First-principles data

When trigonal GaInPAs (P3m1) ([0001] axis strained uniaxially by -3%) is calculated with DFT (PBE), the total energy per atom referenced to zero strain is 8.818 meV/atom and the uniaxial stress (+ tensile, − compressive) is -3.713 GPa.
We ran PBE+D4 on Sr2AlSbO6 (Fm-3m) (+2.25% uniaxial strain along [110]) and found that its V/N is 12 Å^3/atom.